RPBE//rev-vdW-DF2 gives the reaction CH3OH* → CH2OH* + H* on Ru(0001) precovered with 2.0 CH2CHCHCH2 per nm² (1.02 nm² cell) (remark: it binds differently on the clean surface) a transition-state energy relative to that on the clean surface, both referenced to the gas phase of 0.30 eV. RPBE//rev-vdW-DF2 gives the reaction Ru(acac)3* → Ru(acac)2* + acac* on Al-terminated RuAl(100) precovered with 22.3 Ru per nm² (1.61 nm² cell, acac: acetylacetonate) (remark: the barrier may be too high, as the path starts above the reactants' lowest state; the search may have missed a lower arrangement of the layer; the clean surface's value is doubtful; only an estimate, as no saddle converged; it binds differently on the clean surface) a transition-state energy relative to that on the clean surface, both referenced to the gas phase of -2.92 eV. RPBE//rev-vdW-DF2 predicts that the reaction chd* → cyclo[CH2CHCHCHCHCH]* + H* on Ir(111) precovered with 2.9 CH2CHCH2 per nm² (1.03 nm² cell, chd: 1,3-cyclohexadiene) (remark: the layer rearranges into a higher form than its reference, and a lower one may exist) has a transition-state energy relative to that on the clean surface, both referenced to the gas phase of 1.79 eV. RPBE//rev-vdW-DF2 predicts that the reaction Si2H6* → 2 SiH3* on Ni-terminated δ-Ni2Si(100) (axes b < a < c) precovered with 2.9 PF3 per nm² (1.05 nm² cell) (remark: the barrier may be too high, as the path starts above the reactants' lowest state; the saddle has no imaginary mode on a rigid slab; the layer rearranges into a higher form than its reference, and a lower one may exist; the barrier may be too low, as DFT didn't follow the whole path; the clean surface was searched harder than the layer; an earlier saddle may be higher) has a transition-state energy relative to that on the clean surface, both referenced to the gas phase of 0.76 eV. r²SCAN+rVV10//rev-vdW-DF2 gives the reaction Mo((CH3)3CN)2Cl2* + Si* → Mo((CH3)3CN)2Cl* + SiCl* on Mo(110) precovered with 11.4 Si per nm² (1.75 nm² cell) (remark: the same calculation in rev-vdW-DF2 missed its lab check on clean surfaces' barriers; the surface itself rearranges; the clean surface's cell may differ in width) a transition-state energy relative to that on the clean surface, both referenced to the gas phase of 2.84 eV. RPBE//rev-vdW-DF2 gives the dissociation of adsorbed CH3OH into adsorbed CH3O and H on Rh(211) with 1.7 preadsorbed Cp ligands per nm² (1.78 nm² cell) (remark: the search may have missed a lower arrangement of the layer; the clean surface's cell may differ in width) a transition-state energy relative to that on the clean surface, both referenced to the gas phase of 0.20 eV. r²SCAN+rVV10//rev-vdW-DF2 gives SiH3CH3* → CH3* + SiH3* on PF3-precovered (2.6 nm⁻²) Ni/Si-terminated NiSi(111) (1.16 nm² cell) (remark: the same calculation in rev-vdW-DF2 missed its lab check on clean surfaces' barriers; the clean surface was searched harder than the layer) a transition-state energy relative to that on the clean surface, both referenced to the gas phase of 0.19 eV. r²SCAN+rVV10//rev-vdW-DF2 predicts that Si3H8* → SiH3SiHSiH3* + H* on Co/Si-terminated CoSi(100) with 0.6 iPr-dad per nm² (1.56 nm² cell, iPr-dad: 1,4-diisopropyl-1,4-diazabutadiene) (remark: the same calculation in rev-vdW-DF2 missed its lab check on clean surfaces' barriers; the slab's lower magnetic state isn't used; the clean surface's value is doubtful; the clean surface's cell may differ in width) has a transition-state energy relative to that on the clean surface, both referenced to the gas phase of -0.02 eV. rev-vdW-DF2 gives the reaction AlCl3* → AlCl2* + Cl* on Al/Ni-terminated NiAl(110) precovered with 2.4 dmap per nm² (1.64 nm² cell, dmap: 1-dimethylamino-2-propoxide) (remark: this method missed its lab check on clean surfaces' barriers; the layer has a lower arrangement that the search missed; the saddle has no imaginary mode on a rigid slab; the layer rearranges into a higher form than its reference, and a lower one may exist; the clean surface's cell may differ in width) a transition-state energy relative to that on the clean surface, both referenced to the gas phase of -0.69 eV. rev-vdW-DF2 predicts that the reaction Si2H6* → 2 SiH3* on Si-terminated PtSi(011) (axes b < a < c) precovered with 17.7 Pt per nm² (1.58 nm² cell) (remark: this method missed its lab check on clean surfaces' barriers; only an estimate, as no saddle converged; a reactant or product has no intact minimum; it binds differently on the clean surface) has a transition-state energy relative to that on the clean surface, both referenced to the gas phase of -0.46 eV. r²SCAN+rVV10//rev-vdW-DF2 predicts that the reaction MoH2Cp2* + H* → MoHCp2* + H2* on Si-terminated tetragonal MoSi2(112) precovered with 7.3 H per nm² (1.65 nm² cell) (remark: the same calculation in rev-vdW-DF2 missed its lab check on clean surfaces' barriers; the clean surface's value is doubtful; the clean surface's cell may differ in width) has a transition-state energy relative to that on the clean surface, both referenced to the gas phase of 0.27 eV. rev-vdW-DF2 predicts that Co(CH2CHCH2)(CO)3(ads) → Co(CO)3(ads) + CH2CHCH2(ads) on CoSi2(111) (Si termination, Si precoverage 16.1 nm⁻²) (1.49 nm² cell) (remark: this method missed its lab check on clean surfaces' barriers; it binds differently on the clean surface; the clean surface's value is doubtful) has a transition-state energy relative to that on the clean surface, both referenced to the gas phase of -0.07 eV.